Calculations on a (100) slab of Zr4RhGa in I422 (film 13.3 angstroms in thickness) with DFT (LDA) yield a work function of 3.13 eV. Calculations on a (11-20) slab of ZrAuGa in P-6m2 (film 6.5 angstroms in thickness) with HISS yield a work function of 4.60 eV.